formula; space group; system; method; remark; result
WTaS4; -; two-dimensional (2D) nanosheet, under an in-plane biaxial strain of -1.5%; PET-OMAD-S (machine-learned potential); -; "E_strain 6.430 meV per atom; mean normal membrane stress (tension positive) -2.346 N/m"
SnSi4C5; P3m1; +1% biaxial strain in the (11-20) plane; PBE; -; "E_strain 3.326 meV per atom; average of the two in-plane principal stresses (tension taken as positive) 4.560 GPa"
Al3InN4; Pm-3m; -2% uniaxial strain along [110]; PET-OMat-S (machine-learned potential); -; "E_strain 5.124 meV per atom; uniaxial stress (tension positive) -8.595 GPa"
ZrHf3O8; Amm2, No. 38; +1.8% shear, axes [010] and [100]; MACE-MPA-0 (machine-learned potential); -; "E_strain 2.028 meV per atom; σ_shear 3.165 GPa"
WMoSi4; P2; -0.8% biaxial strain in the (001) plane; PBEsol; -; "E_strain 2.914 meV per atom; average of the two in-plane principal stresses (tension taken as positive) -4.339 GPa"
Mg2NaKAs2; P4mm, No. 99; -1.5% (100) biaxial strain; PET-OMAD-S (machine-learned potential); -; "E_strain 2.377 meV per atom; average of the two in-plane principal stresses (tension taken as positive) -1.082 GPa"
TiSn3S8; R-3m; +2.25% biaxial strain in the (0001) plane, other dimensions held; PBEsol; -; "E_strain 6.132 meV per atom; average of the two in-plane principal stresses (tension taken as positive) 1.991 GPa"
YFe2B2; I4/mmm; -4.5% biaxial strain in the (100) plane, other dimensions held; MACE-MPA-0 (machine-learned potential); -; "E_strain 54.17 meV per atom; average of the two in-plane principal stresses (tension taken as positive) -14.46 GPa"
CrV3O8; Cmmm, No. 65; +1.5% (001) biaxial strain; revPBE; doubtful: it includes the strain energy of another functional's geometry; E_strain -5.091 meV per atom
CuAu-ordered GaInSb2; -; -2.4% uniaxial deformation along [100]; PBEsol; -; "E_strain 3.790 meV per atom; uniaxial stress (tension positive) -1.633 GPa"
InAuO3; C2/c, No. 15; -2% (010) biaxial strain; PET-MAD-S 1.6 (machine-learned potential); -; "E_strain 7.124 meV per atom; average of the two in-plane principal stresses (tension taken as positive) -4.452 GPa"
MgSO; R3m, No. 160; -0.8% (0001) biaxial strain; vdW-DF; -; "E_strain 0.807 meV per atom; average of the two in-plane principal stresses (tension taken as positive) -1.026 GPa"
Sn2LaNaO6; I-42m, No. 121; ε_biax = +2% in the (110) plane, all other strains zero; MACE-MPA-0 (machine-learned potential); -; "E_strain 10.80 meV per atom; average of the two in-plane principal stresses (tension taken as positive) 6.183 GPa"
AlSc3Zn2O8; R-3m, No. 166; +1% (0001) biaxial strain; PBEsol; -; "E_strain 2.117 meV per atom; average of the two in-plane principal stresses (tension taken as positive) 3.259 GPa"
Mn2OSe; P-4m2, No. 115; -1% (001) biaxial strain; PET-OMat-S (machine-learned potential); -; "E_strain 1.593 meV per atom; average of the two in-plane principal stresses (tension taken as positive) 0.737 GPa"
tetragonal BaO2; I4/mmm; +5.4% shear strain between [001] and [100]; PET-OMAD-S+D3(BJ) (machine-learned potential); -; "E_strain 4.072 meV per atom; σ_shear 1.532 GPa"